Computed values

Compound & Symmetry & System & Theory & Remark & Result \\
\hline
4H-SiC & P63mc & V on Si's site, 4H polytype, quasi-cubic (k) Si site, charge +1, no free-carrier scattering, 1e20 defects/cm³, averaged over directions & PBEsol (partly with r²SCAN force constants) + T-matrix and Boltzmann transport & the same calculation in r2SCAN missed its lab check on dopants that give free carriers; the defect's scattering is probably a little low; from a small supercell, whose images affect the defect strongly & LTC at 300 K with the defect modelled solely by changes in interatomic force constants 298 W/m·K \\
c-indium oxide & - & indium monovacancy (V_In), S6-symmetric In site, charge -3, no free-carrier scattering & PBEsol (partly with r²SCAN force constants) + T-matrix and Boltzmann transport & the same calculation in r2SCAN missed its lab check on dopants that give free carriers; the defect's scattering is probably a little low; a lower structure may have been missed; this charge state may not be the stable one & phononic thermal conductivity at 300 K with 1 × 10¹⁷ defects per cubic centimeter 12.8 W/m·K; lattice component of the thermal conductivity at 300 K with 1 × 10¹⁸ defects per cm³ 12.7 W/m·K; k$_{L}$ (300 K, defect conc. 1e19 cm⁻³) 12.0 W/m·K; κ$_{latt}$(300 K) at a defect concentration of 1×10²⁰ cm⁻³ 8.75 W/m·K \\
beta-silicon nitride & - & Si-site As (AsSi), charge +1, no free-carrier scattering, averaged over directions & HSE06 (partly with r²SCAN force constants) + T-matrix and Boltzmann transport & the same calculation in r2SCAN missed its lab check on dopants that give free carriers; the defect's scattering is probably a little low; this method makes the pure crystal's conductivity far too high & phononic thermal conductivity at 300 K with 1 × 10¹⁷ defects per cubic centimeter 204 W/m·K; lattice component of the thermal conductivity at 300 K with 1 × 10¹⁸ defects per cm³ 202 W/m·K; k$_{L}$ (300 K, defect conc. 1e19 cm⁻³) 184 W/m·K; κ$_{latt}$(300 K) at a defect concentration of 1×10²⁰ cm⁻³ 116 W/m·K; κ$_{L}$ at 300 K with 1 × 10²¹ defects/cm³ 47.0 W/m·K \\
indium gallium zinc oxide (ZnInGaO$_{4}$) & R3m & In-site Co (CoIn), ordered model, neutral, 1e20 defects/cm³, averaged over directions & HSE06 (partly with r²SCAN force constants) + T-matrix and Boltzmann transport & the same calculation in r2SCAN missed its lab check; the real, disordered material conducts heat much less well & κ$_{lat}$ at 300 K with the defects modeled as pure mass disorder 24.4 W/m·K; LTC at 300 K with the defect modelled solely by changes in interatomic force constants 24.2 W/m·K \\
w-aluminum nitride & - & Al-site Pb (PbAl), charge +1, no free-carrier scattering, 1e20 defects/cm³, averaged over directions & PBEsol (partly with r²SCAN force constants) + T-matrix and Boltzmann transport & the same calculation in r2SCAN missed its lab check on dopants that give free carriers; the defect's scattering is probably a little low; from a small supercell, whose images affect the defect strongly & LTC at 300 K with the defect modelled solely by changes in interatomic force constants 216 W/m·K \\
α-Al2O3 & R-3c & interstitial P, charge +3, no free-carrier scattering, 1e20 defects/cm³, averaged over directions & r²SCAN + T-matrix and Boltzmann transport & this method missed its lab check on dopants that give free carriers; the defect's scattering is probably a little low & lattice thermal conductivity at 300 K with a boundary scattering length of 20 nm 9.54 W/m·K; lattice thermal conductivity at 300 K with a boundary scattering length of 100 nm 14.8 W/m·K; lattice thermal conductivity at 300 K with a boundary scattering length of 1000 nm 22.2 W/m·K \\
monoclinic gallium oxide & - & Ga-site Sb (SbGa), octahedral Ga site, charge +2, no free-carrier scattering, 1e20 defects/cm³, axes b < c < a & HSE06 (partly with r²SCAN force constants) + T-matrix and Boltzmann transport & the same calculation in r2SCAN missed its lab check on dopants that give free carriers; the defect's scattering is probably a little low & κ$_{L}$ along a at 300 K 11.4 W/m·K; lattice thermal conductivity along the b axis at 300 K 18.0 W/m·K; phonon thermal conductivity normal to the (001) plane at 300 K 15.4 W/m·K \\
diamond (carbon) & - & Al in an interstitial position (Al$_{\mathrm{i}}$), charge +2, 1 unpaired electron, no free-carrier scattering & r²SCAN + T-matrix and Boltzmann transport & this method missed its lab check on dopants that give free carriers; leaves out scattering by the defect's spin or reorientation & phononic thermal conductivity at 300 K with 1 × 10¹⁷ defects per cubic centimeter 2320 W/m·K; lattice component of the thermal conductivity at 300 K with 1 × 10¹⁸ defects per cm³ 2150 W/m·K; k$_{L}$ (300 K, defect conc. 1e19 cm⁻³) 1380 W/m·K; κ$_{latt}$(300 K) at a defect concentration of 1×10²⁰ cm⁻³ 561 W/m·K \\
rock salt magnesium oxide & - & Mg-site P (PMg), charge +3, no free-carrier scattering & PBEsol (partly with r²SCAN force constants) + T-matrix and Boltzmann transport & the same calculation in r2SCAN missed its lab check on dopants that give free carriers; the defect's scattering is probably a little low & phononic thermal conductivity at 300 K with 1 × 10¹⁷ defects per cubic centimeter 54.2 W/m·K; lattice component of the thermal conductivity at 300 K with 1 × 10¹⁸ defects per cm³ 54.0 W/m·K; k$_{L}$ (300 K, defect conc. 1e19 cm⁻³) 52.3 W/m·K; κ$_{latt}$(300 K) at a defect concentration of 1×10²⁰ cm⁻³ 42.0 W/m·K; κ$_{L}$ at 300 K with 1 × 10²¹ defects/cm³ 23.7 W/m·K \\
zinc blende indium phosphide & - & P-site N (NP), neutral, 1e20 defects/cm³ & HSE06 (partly with r²SCAN force constants) + T-matrix and Boltzmann transport & the same calculation in r2SCAN missed its lab check & κ$_{lat}$ at 300 K with the defects modeled as pure mass disorder 68.5 W/m·K; LTC at 300 K with the defect modelled solely by changes in interatomic force constants 47.4 W/m·K \\
cubic boron arsenide & - & H in an interstitial position (H$_{\mathrm{i}}$), neutral, 1 unpaired electron, 1e20 defects/cm³ & r²SCAN + T-matrix and Boltzmann transport & this method missed its lab check; leaves out scattering by the defect's spin or reorientation; rough, as an atom is too loosely held to be harmonic & lattice thermal conductivity at 300 K with a boundary scattering length of 20 nm 19.9 W/m·K; lattice thermal conductivity at 300 K with a boundary scattering length of 100 nm 57.8 W/m·K; lattice thermal conductivity at 300 K with a boundary scattering length of 1000 nm 122 W/m·K \\
monoclinic HfO2 & P21/c & Sn on Hf's site, neutral, averaged over directions & r²SCAN + T-matrix and Boltzmann transport & this method missed its lab check; the host's anharmonic force constants fit less well than usual & phononic thermal conductivity at 300 K with 1 × 10¹⁷ defects per cubic centimeter 13.0 W/m·K; lattice component of the thermal conductivity at 300 K with 1 × 10¹⁸ defects per cm³ 13.0 W/m·K; k$_{L}$ (300 K, defect conc. 1e19 cm⁻³) 13.0 W/m·K; κ$_{latt}$(300 K) at a defect concentration of 1×10²⁰ cm⁻³ 12.3 W/m·K; κ$_{L}$ at 300 K with 1 × 10²¹ defects/cm³ 9.07 W/m·K \\